Al$_5$P$_3$AsSb(11$\bar{2}$0) (R3m), 4.0 Å film by DFT (r2SCAN) → ionization energy 5.92 eV
SrCa$_2$Cu$_3$O$_6$ (C2/m) by DFT (r2SCAN) → mean distance from Sr to its 8 nearest neighbours 2.561 Å, mean distance from Ca to its 8 nearest neighbours 2.512 Å
Mg3Au (P63cm) by DFT (PBEsol) → density of states within about 0.4 eV of the Fermi level 0.314 states/eV per atom
TiMo$_5$Ir$_2$ (P$\bar{4}$m2), neutral Mo monovacancy (next to 2 Ti), 32-atom cell, from the pure elements by DFT (PBEsol) → formation energy 2.19 eV
ZrIrCo$_4$ (F$\bar{4}$3m), neutral Ir monovacancy, 24-atom cell, from the pure elements by SevenNet-0 (machine-learned potential) → formation energy 2.29 eV
La$_2$Zr$_3$Zn$_2$(11$\bar{2}$0) (R3m), 12.7 Å film by r²SCAN+SOC → density of states within about 0.2 eV of the Fermi level 0.925 states/eV per atom
Si-III, substitutional Cd impurity, 1 in 64 by DFT (r2SCAN) → substitution energy 1.37 eV
InSe$_2$, neutral Se monovacancy (next to 3 In) in a sheet, 24-atom cell by DFT (PBEsol) (remark: doubtful) → work function 5.90 eV